Computed values

Crystal & Space group & Case & observed & Method & Remark & Result \\
\hline
ZrTi$_3$N$_2$S$_2$ & P3m1 & - & - & GGA-PBEsol & - & C$_{33}$ 351.8 GPa; C$_{44}$ 152.0 GPa; Poisson's ratio (Voigt–Reuss–Hill average) 0.237; v$_L$ (polycrystal) 8.166 km/s; shear sound speed (polycrystalline) 4.794 km/s; Θ$_D$ (elastic) 682.2 K \\
Ni$_6$CoSb & P$\bar{6}$m2 & - & - & SevenNet-l3i5 (machine-learned potential) & - & bulk modulus B$_0$ 199 GPa \\
rock-salt ZnO & Fm-3m & +1.5% uniaxial strain along [001] & unstrained ZnO (phase not stated): band gap 3.2 eV (probably optical gap) & QSGW & doubtful: the differences between the cells may be largely numerical noise or rounding & computed E$_g$ 3.67 eV \\
Li$_7$TaO$_6$ & R3 & (0001) biaxial strain, ε$_∥$ = +2.4%, ε$_⊥$ = 0 & - & r2SCAN+rVV10+SOC & - & strain-induced change in total energy 7.344 meV atom⁻¹; mean in-plane stress σ$_∥$ (positive = tensile) 5.102 GPa \\